Calculated properties

| formula | symmetry | functional | result |
|---|---|---|---|
| Cs2RbRh3F12 | R-3m | r2SCAN shifted to the HSE06 gap | onset of direct absorption at 1 per μm 3.30 eV; calculated onset above band gap 0.06 eV; onset of direct absorption at 10 per μm 3.93 eV; direct absorption at 589 nm 0.00 per μm; efficiency of an ideal solar cell 0.5 μm thick by direct absorption 2.2 % |
| Y4SiSbSe2 | P2/m | r2SCAN+rVV10 | shear modulus 47.5 GPa; Young's modulus 117 GPa; Poisson ratio 0.23; density 5.36 g/cm³; hydrostatic bulk modulus 73.3 GPa; universal anisotropy index 0.69 |
| Rb2PbUO6 | Fm-3m | r2SCAN shifted to the HSE06 gap with spin–orbit coupling | refractive index at long wavelengths 2.24; electronic permittivity 5.02; refractive index at 589 nm 2.41; onset of direct absorption at 1 per μm 2.64 eV; calculated onset above band gap 0.05 eV; onset of direct absorption at 10 per μm 2.87 eV |
| Y2ZrIr2In3 | Amm2 | DFT (r2SCAN) | width of hyperbolic range 0.00 eV; mean interband ε2 from 800 to 2500 nm 46 |
| C24H38Cu4I6N4O4 | P-1 | r2SCAN+rVV10 | elastic constant (C44) 8.7 GPa; elastic constant (C55) 5.5 GPa; elastic constant (C66) 10.3 GPa; elastic constant (C14) 0.5 GPa; elastic constant (C15) 0.3 GPa; elastic constant (C16) -4.4 GPa |
| V4CrRu | Cmmm | DFT (r2SCAN) | permittivity at 633 nm (ε1) 7.9; permittivity at 633 nm (ε2) 37 |
| Ca2Au3Bi | Pmm2 | DFT (r2SCAN) | states at the Fermi level 0.34 per eV per atom |
| CsTcP | P4/nmm | r2SCAN+rVV10 | volume 33.5 Å³ per atom |